Computed values

Ag3BO3 in R32, no. 155 (+2.4% [0001] uniaxial strain) was studied in r²SCAN, where its unit-cell parameter a equals 10.03 Å, its cell parameter along the c axis equals 3.260 Å, its theoretical density equals 6.713 g/cm^3, its average distance from each atom to its closest neighbor equals 1.716 Å, its smallest first-neighbour distance of boron equals 1.375 Å and its maximum distance from B to its first-shell neighbors equals 1.375 Å. When unstrained Ag3BO3 (R32) is measured, a = 9.873, c = 3.381 Å (single crystal, X-ray diffraction).